Computed values

free-standing brookite TiO2(111) slab with 4 cation layers, indexed in a 9.2 × 5.4 × 5.1 Å basis, double-sided HF adsorption, 4 per side per 74 Å² cell by r2SCAN+rVV10 (remark: not checked against measurements) -> average surface M–O_3c bond length 1.95 Å, average Bader charge of 3-fold coordinated surface O -1.17 e, mean d(M–OH) for surface OH bonded to 2 cations 1.99 Å, average Bader charge on surface OH groups coordinated to 2 metal atoms -0.58 e, ⟨dM–H2O⟩ for 1-coordinate surface H2O 2.10 Å, mean Bader charge qB of surface H2O ligands bound to 1 metal centre 0.06 e